DFT results

Q: What does r²SCAN give for the (010) surface plane of magnesium zinc oxide (MgZn₂O₃) (space group Imm2) (film 14.5 angstroms in thickness)?
A: The mean distance to the nearest neighbour is 1.938 Å, the distance between the film's outermost nuclei is 12.81 Å and the shortest distance between two atoms is 1.855 Å.

Q: What does HSEsol give for ordered Sc₀.₅In₀.₅N (space group Amm2)?
A: The theoretical widest gap near the Fermi level is 1.864 eV and the theoretical gap between filled and empty levels is 1.864 eV.

Task: estimate the r²SCAN result for a sheet of WTi₃Te₆S₂ (remark: doubtful).
Answer: work function 5.02 eV

Task: estimate the LDA result for the (10-11) surface of TiCo6Ge6 (space group P6/mmm) (3.8 Å film).
Answer: density of states within about 0.2 eV of the Fermi level 1.139 states/eV per atom